Calculated properties

We ran r2SCAN on AuIn3As2Te2 (P-4m2, tetragonal) ([110]–[001] shear strain: +6.75%) (remark: without LO-TO splitting) and found that its highest zone-center phonon frequency is 210 cm-1.